Calculated properties

| formula | space group | system | functional | remark | slope of the migration barrier with tensile biaxial strain in the (001) plane [meV/%] | slope of the migration barrier with tensile strain under uniaxial stress along [100] (minimum over orientations) [meV/%] | slope of the migration barrier with tensile strain under uniaxial stress along [100] (maximum over orientations) [meV/%] |
|---|---|---|---|---|---|---|---|
| 4H-silicon carbide | P6$_{3}$mc | V$_{Si}$-mediated Ge$_{Si}$ diffusion, path: the lowest for long-range travel within one plane, charge -2 | PBEsol | a rival form or path lies close; the pair may not be bound; the supercell may bias an open shell's anisotropy; not checked against measurements | 62 | -60 | 172 |
| wurtzite aluminum nitride | - | Mo diffusing interstitially, path: the lowest for long-range travel within one plane, charge +2 | PBEsol | the supercell may bias an open shell's anisotropy; not checked against measurements | 83 | -23 | 57 |